{"compound": "amorphous GaZnO_x (Ga/Zn = 1/1)", "system": "Ga atom (neighbours O at 1.88, 1.89, 1.95, 1.99 and 2.00 Å; nearest metal Ga at 3.11 Å; 5.58 Å from the defect) at an O vacancy holding one H (charge 0; as H on metal; the missing O was bonded to 2 Ga and 1 Zn; nearest metals Zn at 1.9 Å, Ga at 1.9 Å, Ga at 2.3 Å, Zn at 3.3 Å and Ga at 3.3 Å)", "method": "LAK on r2SCAN geometries", "remark": "a learned potential made the glass; this form is never the stable one in HSE06", "s-orbital spin population in the atom's PAW sphere [electrons]": -0.001, "p-orbital spin population in the atom's PAW sphere [electrons]": -0.002, "on-site d spin population (PAW sphere) [electrons]": 0.000}
{"compound": "amorphous InZnO_x (In/Zn = 1/5)", "system": "O atom (neighbours In at 2.18 Å (which has 6 O), Zn at 2.18 Å (4 O), Zn at 2.20 Å (5 O), In at 2.31 Å (5 O), In at 2.34 Å (6 O); H at 2.30 Å; 2.3 Å from the defect) at interstitial H (charge 0; as H on metal; nearest metals Zn at 1.7 Å, Zn at 2.2 Å, Zn at 2.6 Å, In at 2.6 Å and Zn at 2.6 Å)", "method": "HSE06 on r2SCAN geometries", "remark": "a learned potential made the glass; this form is never the stable one in HSE06", "s-orbital spin population in the atom's PAW sphere [electrons]": 0.007, "p-orbital spin population in the atom's PAW sphere [electrons]": 0.119}
{"compound": "amorphous In-Ga-Zn oxide (In:Ga:Zn = 1:3:6)", "system": "In atom (neighbours O at 2.09, 2.11, 2.13, 2.16 and 2.27 Å; nearest metal Ga at 2.94 Å; 3.9 Å from the defect) at an O vacancy (charge +1; the missing O was bonded to 2 Ga and 1 Zn; nearest metals Ga at 1.5 Å, Ga at 1.6 Å, Zn at 3.0 Å, Zn at 3.1 Å and Zn at 3.5 Å)", "method": "LAK on r2SCAN geometries", "remark": "a learned potential made the glass; this form is never the stable one in HSE06", "s-orbital spin population in the atom's PAW sphere [electrons]": 0.004, "p-orbital spin population in the atom's PAW sphere [electrons]": 0.001, "on-site d spin population (PAW sphere) [electrons]": 0.001}
{"compound": "amorphous In-Ga oxide (In:Ga = 1:5)", "system": "O atom (neighbours Ga at 1.81 Å (which has 4 O), Ga at 1.85 Å (4 O), In at 2.15 Å (5 O); 2.57 Å from the defect) at interstitial H (charge 0; as H on metal; nearest metals Ga at 2.2 Å, Ga at 2.9 Å, In at 3.1 Å, Ga at 3.3 Å and Ga at 3.3 Å)", "method": "HSE06 on r2SCAN geometries", "remark": "a learned potential made the glass; the structure isn't a minimum in HSE06; this form is never the stable one in HSE06", "s-orbital spin population in the atom's PAW sphere [electrons]": 0.002, "p-orbital spin population in the atom's PAW sphere [electrons]": 0.038}
{"compound": "amorphous phase of In-Ga-Zn-O with 1:2:1 cation stoichiometry", "system": "Ga atom (neighbours O at 1.80, 1.85 and 1.89 Å; nearest metal Ga at 2.83 Å; 1.79 Å from the defect) with the most spin in its sphere at an O vacancy (charge +1; the missing O was bonded to 3 Ga; nearest metals Ga at 1.8 Å, Ga at 1.8 Å, Ga at 2.4 Å, Ga at 3.3 Å and Zn at 3.4 Å)", "method": "DFT-r2SCAN", "remark": "a learned potential made the glass; this form is never the stable one in HSE06", "s-orbital spin population in the atom's PAW sphere [electrons]": 0.062, "p-orbital spin population in the atom's PAW sphere [electrons]": 0.085, "on-site d spin population (PAW sphere) [electrons]": 0.012}
{"compound": "non-crystalline InGaZnO4", "system": "In atom (neighbours O at 2.05, 2.12, 2.16, 2.29 and 2.44 Å; nearest metal Ga at 2.98 Å; 2.03 Å from the defect) with the most spin in its sphere at an O vacancy (charge +1; the missing O was bonded to 2 In and 2 Ga; nearest metals In at 2.0 Å, Ga at 2.1 Å, Ga at 2.3 Å, In at 2.6 Å and Zn at 2.9 Å)", "method": "HSE06 on r2SCAN geometries", "remark": "a learned potential made the glass; it may ionize in a larger cell; this form is never the stable one in HSE06", "s-orbital spin population in the atom's PAW sphere [electrons]": 0.071, "p-orbital spin population in the atom's PAW sphere [electrons]": 0.044, "on-site d spin population (PAW sphere) [electrons]": 0.011}
{"compound": "amorphous InZnO_x (In/Zn = 1/2)", "system": "O atom (neighbours Zn at 2.03 Å (which has 5 O), In at 2.15 Å (6 O), Zn at 2.17 Å (5 O), In at 2.20 Å (5 O); 2.46 Å from the defect) at interstitial H (charge 0; as H on metal; nearest metals Zn at 2.2 Å, In at 2.5 Å, In at 2.6 Å, In at 2.9 Å and Zn at 3.0 Å)", "method": "DFT-r2SCAN", "remark": "a learned potential made the glass; the structure isn't a minimum in HSE06; this form is never the stable one in HSE06", "s-orbital spin population in the atom's PAW sphere [electrons]": 0.002, "p-orbital spin population in the atom's PAW sphere [electrons]": 0.072}
{"compound": "amorphous InGaO_x (In/Ga = 2/1)", "system": "H atom (neighbours In at 2.12 Å (which has 6 O); nearest O at 1.87 and 2.76 Å) with the most spin in its sphere at interstitial H (charge 0; as H on metal; nearest metals In at 2.1 Å, Ga at 2.7 Å, In at 2.8 Å, In at 3.2 Å and Ga at 3.2 Å)", "method": "LAK on r2SCAN geometries", "remark": "a learned potential made the glass; the structure isn't a minimum in HSE06; this form is never the stable one in HSE06", "s-orbital spin population in the atom's PAW sphere [electrons]": 0.259}
{"compound": "amorphous In-Ga-Zn oxide (In:Ga:Zn = 2:1:1)", "system": "In atom (neighbours O at 2.14, 2.15, 2.17, 2.17 and 2.41 Å; nearest metal Ga at 3.15 Å; 2.27 Å from the defect) at an O vacancy (charge +1; the missing O was bonded to 3 In and 1 Zn; nearest metals In at 2.1 Å, Zn at 2.2 Å, In at 2.3 Å, In at 2.5 Å and Ga at 3.3 Å)", "method": "HSE06 on r2SCAN geometries", "remark": "a learned potential made the glass; it may ionize in a larger cell; this form is never the stable one in HSE06", "s-orbital spin population in the atom's PAW sphere [electrons]": 0.049, "p-orbital spin population in the atom's PAW sphere [electrons]": 0.020, "on-site d spin population (PAW sphere) [electrons]": 0.004}
{"compound": "amorphous phase of In-Ga-Zn-O with 3:1:2 cation stoichiometry", "system": "O atom (neighbours Ga at 1.85 Å (which has 4 O), Zn at 1.90 Å (4 O), Zn at 2.00 Å (4 O); 2.37 Å from the defect) at interstitial H (charge 0; as H on metal; nearest metals Zn at 1.9 Å, In at 2.0 Å, Ga at 2.6 Å, In at 2.9 Å and Zn at 3.0 Å)", "method": "HSE06 on r2SCAN geometries", "remark": "a learned potential made the glass; the structure isn't a minimum in HSE06; this form is never the stable one in HSE06", "s-orbital spin population in the atom's PAW sphere [electrons]": 0.003, "p-orbital spin population in the atom's PAW sphere [electrons]": 0.091}
{"compound": "amorphous Ga-Zn oxide (Ga:Zn = 5:1)", "system": "O atom (neighbours Ga at 1.87 Å (which has 3 O), Ga at 2.05 Å (5 O), Zn at 2.11 Å (4 O), Ga at 2.16 Å (5 O); 2.61 Å from the defect) at an O vacancy (charge +1; the missing O was bonded to 2 Ga and 1 Zn; nearest metals Ga at 1.5 Å, Zn at 2.3 Å, Ga at 2.4 Å, Ga at 3.0 Å and Zn at 3.5 Å)", "method": "DFT-r2SCAN", "remark": "a learned potential made the glass; this form is never the stable one in HSE06", "s-orbital spin population in the atom's PAW sphere [electrons]": 0.005, "p-orbital spin population in the atom's PAW sphere [electrons]": 0.061}
{"compound": "amorphous phase of In-Ga-Zn-O with 4:2:3 cation stoichiometry", "system": "In atom (neighbours O at 2.05, 2.09, 2.12, 2.21 and 2.36 Å; nearest metal Ga at 3.34 Å; 2.26 Å from the defect) at an O vacancy (charge +1; the missing O was bonded to 3 In; nearest metals In at 1.9 Å, In at 2.2 Å, In at 2.3 Å, Ga at 3.0 Å and Zn at 3.1 Å)", "method": "DFT-r2SCAN", "remark": "a learned potential made the glass; it may ionize in a larger cell; this form is never the stable one in HSE06", "s-orbital spin population in the atom's PAW sphere [electrons]": 0.011, "p-orbital spin population in the atom's PAW sphere [electrons]": 0.010, "on-site d spin population (PAW sphere) [electrons]": 0.005}
{"compound": "amorphous Ga-Zn oxide (Ga:Zn = 1:5)", "system": "O atom (neighbours Zn at 1.91 Å (which has 4 O), Zn at 1.97 Å (4 O), Zn at 1.99 Å (4 O), Zn at 2.00 Å (4 O); 2.66 Å from the defect) at interstitial H (charge 0; as H on metal; nearest metals Zn at 1.8 Å, Zn at 1.8 Å, Zn at 2.6 Å, Zn at 2.7 Å and Zn at 3.1 Å)", "method": "DFT-r2SCAN", "remark": "a learned potential made the glass; the structure isn't a minimum in HSE06; this form is never the stable one in HSE06", "s-orbital spin population in the atom's PAW sphere [electrons]": 0.002, "p-orbital spin population in the atom's PAW sphere [electrons]": 0.064}
{"compound": "amorphous In-Ga-Zn oxide (In:Ga:Zn = 4:1:1)", "system": "In atom (neighbours O at 2.01, 2.06, 2.20, 2.22 and 2.36 Å; nearest metal In at 3.08 Å; 2.27 Å from the defect) at an O vacancy (charge +1; the missing O was bonded to 1 In, 1 Ga and 2 Zn; nearest metals Ga at 1.8 Å, In at 2.3 Å, Zn at 2.3 Å, Zn at 2.5 Å and Zn at 3.4 Å)", "method": "HSE06 on r2SCAN geometries", "remark": "a learned potential made the glass; it may ionize in a larger cell; this form is never the stable one in HSE06", "s-orbital spin population in the atom's PAW sphere [electrons]": 0.009, "p-orbital spin population in the atom's PAW sphere [electrons]": 0.015, "on-site d spin population (PAW sphere) [electrons]": 0.008}
{"compound": "amorphous In-Ga-Zn oxide (In:Ga:Zn = 5:1:6)", "system": "O atom (neighbours Zn at 2.02 Å (which has 4 O), Zn at 2.03 Å (4 O), In at 2.21 Å (6 O), In at 2.31 Å (5 O); 3.19 Å from the defect) at an O vacancy (charge +1; the missing O was bonded to 2 In and 2 Zn; nearest metals In at 2.0 Å, Zn at 2.0 Å, In at 2.5 Å, Zn at 2.7 Å and Zn at 3.1 Å)", "method": "HSE06 on r2SCAN geometries", "remark": "a learned potential made the glass; it may ionize in a larger cell; this form is never the stable one in HSE06", "s-orbital spin population in the atom's PAW sphere [electrons]": 0.007, "p-orbital spin population in the atom's PAW sphere [electrons]": 0.029}
{"compound": "amorphous In-Ga-Zn oxide (In:Ga:Zn = 10:1:1)", "system": "In atom (neighbours O at 2.10, 2.10, 2.10 and 2.10 Å; nearest metal Ga at 3.26 Å; 3.96 Å from the defect) at an O vacancy holding one H (charge 0; as H on metal; the missing O was bonded to 3 In; nearest metals In at 2.1 Å, In at 2.1 Å, In at 3.1 Å, In at 3.7 Å and Ga at 3.7 Å)", "method": "LAK on r2SCAN geometries", "remark": "a learned potential made the glass; it may ionize in a larger cell; this form is never the stable one in HSE06", "s-orbital spin population in the atom's PAW sphere [electrons]": 0.005, "p-orbital spin population in the atom's PAW sphere [electrons]": 0.000, "on-site d spin population (PAW sphere) [electrons]": 0.000}
{"compound": "non-crystalline Ga2O3", "system": "Ga atom (neighbours O at 1.90, 1.94, 1.95, 1.97, 1.99 and 2.21 Å; nearest metal Ga at 2.94 Å; 4.88 Å from the defect) at an O vacancy (charge +1; the missing O was bonded to 3 Ga; nearest metals Ga at 1.9 Å, Ga at 2.0 Å, Ga at 2.2 Å, Ga at 3.1 Å and Ga at 3.3 Å)", "method": "HSE06 on r2SCAN geometries", "remark": "a learned potential made the glass; this form is never the stable one in HSE06", "s-orbital spin population in the atom's PAW sphere [electrons]": 0.003, "p-orbital spin population in the atom's PAW sphere [electrons]": 0.002, "on-site d spin population (PAW sphere) [electrons]": 0.001}
{"compound": "amorphous phase of In-Ga-Zn-O with 5:1:3 cation stoichiometry", "system": "In atom (neighbours O at 2.01, 2.06, 2.23 and 2.25 Å; nearest metal Zn at 3.15 Å; 2.1 Å from the defect) at an O vacancy (charge +1; the missing O was bonded to 3 In and 1 Zn; nearest metals In at 1.9 Å, In at 2.1 Å, In at 2.7 Å, Zn at 2.7 Å and In at 3.6 Å)", "method": "LAK on r2SCAN geometries", "remark": "a learned potential made the glass; it may ionize in a larger cell; this form is never the stable one in HSE06", "s-orbital spin population in the atom's PAW sphere [electrons]": 0.013, "p-orbital spin population in the atom's PAW sphere [electrons]": 0.027, "on-site d spin population (PAW sphere) [electrons]": 0.012}
{"compound": "amorphous In-Zn oxide (In:Zn = 2:1)", "system": "In atom (neighbours O at 2.08, 2.09 and 2.10 Å; nearest metal Zn at 3.19 Å; 1.75 Å from the defect) with the most spin in its sphere at an O vacancy (charge +1; the missing O was bonded to 4 In; nearest metals In at 1.7 Å, In at 2.4 Å, In at 2.5 Å, In at 2.8 Å and Zn at 3.6 Å)", "method": "LAK on r2SCAN geometries", "remark": "a learned potential made the glass; it may ionize in a larger cell; this form is never the stable one in HSE06", "s-orbital spin population in the atom's PAW sphere [electrons]": 0.129, "p-orbital spin population in the atom's PAW sphere [electrons]": 0.092, "on-site d spin population (PAW sphere) [electrons]": -0.004}
{"compound": "amorphous Ga-Zn oxide (Ga:Zn = 2:1)", "system": "Ga atom (neighbours O at 1.85, 1.85 and 1.95 Å; nearest metal Ga at 3.12 Å; 1.79 Å from the defect) with the most spin in its sphere at an O vacancy (charge +1; the missing O was bonded to 2 Ga and 1 Zn; nearest metals Ga at 1.8 Å, Zn at 2.4 Å, Ga at 3.0 Å, Ga at 3.1 Å and Ga at 3.2 Å)", "method": "LAK on r2SCAN geometries", "remark": "a learned potential made the glass; this form is never the stable one in HSE06", "s-orbital spin population in the atom's PAW sphere [electrons]": 0.173, "p-orbital spin population in the atom's PAW sphere [electrons]": 0.128, "on-site d spin population (PAW sphere) [electrons]": -0.001}
{"compound": "amorphous InZnO_x (In/Zn = 1/3)", "system": "H atom (neighbours Zn at 1.65 Å (which has 3 O); nearest O at 2.73 and 2.78 Å) at an O vacancy holding one H (charge 0; as H on metal; the missing O was bonded to 2 In and 2 Zn; nearest metals Zn at 2.0 Å, In at 2.1 Å, In at 2.4 Å, Zn at 3.0 Å and Zn at 3.1 Å)", "method": "LAK on r2SCAN geometries", "remark": "a learned potential made the glass; this form is never the stable one in HSE06", "s-orbital spin population in the atom's PAW sphere [electrons]": 0.026}
{"compound": "amorphous phase of In-Ga-Zn-O with 3:2:1 cation stoichiometry", "system": "In atom (neighbours O at 2.15, 2.18, 2.24, 2.24, 2.24 and 2.27 Å; nearest metal Ga at 3.16 Å; 5.03 Å from the defect) at an O vacancy holding one H (charge 0; as H on metal; the missing O was bonded to 1 In, 2 Ga and 1 Zn; nearest metals In at 1.8 Å, Ga at 2.0 Å, Zn at 2.2 Å, Ga at 2.5 Å and Ga at 3.5 Å)", "method": "DFT-r2SCAN", "remark": "a learned potential made the glass; it may ionize in a larger cell; this form is never the stable one in HSE06", "s-orbital spin population in the atom's PAW sphere [electrons]": 0.003, "p-orbital spin population in the atom's PAW sphere [electrons]": 0.002, "on-site d spin population (PAW sphere) [electrons]": 0.001}
{"compound": "amorphous phase of In-Ga-Zn-O with 1:1:2 cation stoichiometry", "system": "H atom (neighbours Zn at 1.72 Å (which has 4 O), In at 1.85 Å (4 O); nearest O at 2.42 and 2.56 Å) at interstitial H (charge 0; as H on metal; nearest metals Zn at 1.7 Å, In at 1.8 Å, Zn at 2.7 Å, Ga at 3.3 Å and In at 3.4 Å)", "method": "DFT-r2SCAN", "remark": "a learned potential made the glass; the structure isn't a minimum in HSE06; this form is never the stable one in HSE06", "s-orbital spin population in the atom's PAW sphere [electrons]": 0.064}
{"compound": "amorphous GaZnO_x (Ga/Zn = 1/2)", "system": "H atom (neighbours Zn at 1.78 Å (which has 4 O), Zn at 1.81 Å (3 O), Zn at 1.98 Å (4 O); nearest O at 2.46 and 2.54 Å) at interstitial H (charge 0; as H on metal; nearest metals Zn at 1.8 Å, Zn at 1.8 Å, Zn at 2.0 Å, Zn at 2.6 Å and Ga at 2.8 Å)", "method": "DFT-r2SCAN", "remark": "a learned potential made the glass; the structure isn't a minimum in HSE06; this form is never the stable one in HSE06", "s-orbital spin population in the atom's PAW sphere [electrons]": 0.146}